{"formula": "bare β-Ga2O3(010)", "case": "surface Ga atom (bonded to 3 O, and to Cl of the adsorbate; 0.2 Å below the adsorbate-free surface's top heavy atom) beside intact adsorbed SiMe3Cl, coverage 0.73 per nm²", "xc": "PBEsol ΔSCF on r2SCAN+rVV10 geometries", "remark": "its lab check passed, but had no case like this; the surface is metastable, as it has a lower form; its calibration, in a metal, may not carry over; at best metastable, as a reacted form is lower", "Ga 2p3/2 binding energy (referenced to the vacuum level of the adsorbate-free surface, calibrated to one measured line) [eV]": 1123.15}
{"formula": "AlN(10-10), with one OH on each top Al and one H on each top N", "case": "Ga atom (bonded to 3 C, and to O of the surface) of intact adsorbed GaMe3, coverage 1.08 per nm²", "xc": "PBEsol ΔSCF on r2SCAN+rVV10 geometries", "remark": "its lab check passed, but had no case like this; the surface is metastable, as it has a lower form; its calibration, in a metal, may not carry over", "Ga 2p3/2 binding energy (referenced to the vacuum level of the adsorbate-free surface, calibrated to one measured line) [eV]": 1120.86}
{"formula": "bare, unpassivated (10-10) GaN", "case": "surface Ga atom (bonded to 3 N, and to N of the adsorbate; level with the adsorbate-free surface's top heavy atom) beside intact adsorbed pyridine, areal coverage of 1.01 per square nanometer", "xc": "PBEsol ΔSCF on r2SCAN+rVV10 geometries", "remark": "its lab check passed, but had no case like this; its calibration, in a metal, may not carry over", "Ga 2p3/2 binding energy (referenced to the vacuum level of the adsorbate-free surface, calibrated to one measured line) [eV]": 1121.80}
{"formula": "bare GaAs(110)", "case": "surface Ga atom (bonded to 3 As, and to F of the adsorbate; 0.3 Å below the adsorbate-free surface's top heavy atom) beside the adsorbed product of the step WF6 → WF5* + F*, coverage 0.74 per nm²", "xc": "r2SCAN ΔSCF on r2SCAN+rVV10 geometries", "remark": "its lab check passed, but had no case like this; its calibration, in a metal, may not carry over; the product may have lower forms; less sure, as electrons probably drifted into a level that the hole pulls down", "Ga 2p3/2 binding energy (referenced to the vacuum level of the adsorbate-free surface, calibrated to one measured line) [eV]": 1121.80}
{"formula": "bare non-crystalline Al₂O₃", "case": "Ga atom (in C2H6Ga; bonded to 2 C, and to 2 O of the surface) of reacted GaMe3 (split into C2H6Ga (on O) and CH3 (on Al)), areal coverage of 0.90 per square nanometer", "xc": "PBEsol ΔSCF on r2SCAN+rVV10 geometries", "remark": "its lab check passed, but had no case like this; one small patch, and a learned potential made the glass; its calibration, in a metal, may not carry over; other products may be lower", "Ga 2p3/2 binding energy (referenced to the vacuum level of the adsorbate-free surface, calibrated to one measured line) [eV]": 1122.74}
{"formula": "Si₀.₅Ge₀.₅(100)(2×1) surface with one chlorine atom bonded to each end of every dimer", "case": "Ga atom (in C2H6Ga; bonded to 2 C, and to 2 Cl of the surface) of reacted GaMe3 (split into C2H6ClGa (with Cl from the slab, on Cl) and CH3 (on Ge)), areal coverage of 0.82 per square nanometer", "xc": "PBEsol ΔSCF on r2SCAN+rVV10 geometries", "remark": "its lab check passed, but had no case like this; one random arrangement of the alloy; its calibration, in a metal, may not carry over; other products may be lower", "Ga 2p3/2 binding energy (referenced to the vacuum level of the adsorbate-free surface, calibrated to one measured line) [eV]": 1122.79}
{"formula": "bare, unpassivated (111) Cu₂O", "case": "Ga atom (in C4H10Ga; bonded to 2 C, and to 2 O of the surface) of reacted GaEt3 (split into C4H10Ga (on O) and C2H5CuO (with CuO from the slab, with no bond to the surface)), areal coverage of 0.81 per square nanometer", "xc": "HSE06 ΔSCF on r2SCAN+rVV10 geometries", "remark": "its lab check passed, but had no case like this; another termination may be more stable; the surface is metastable, as it has a lower form; includes a rearrangement of the slab; its calibration, in a metal, may not carry over; other products may be lower", "Ga 2p3/2 binding energy (referenced to the vacuum level of the adsorbate-free surface, calibrated to one measured line) [eV]": 1121.89}